Calculated properties

* calcium fluoride (110) with an AlGaAs2 (100) [zincblende (110)] overlayer: r2SCAN+rVV10 with HSE06 band edges valence band offset E_v(AlGaAs2) − E_v(CaF2) 6.79 eV, conduction band offset E_c(AlGaAs2) − E_c(CaF2) -0.95 eV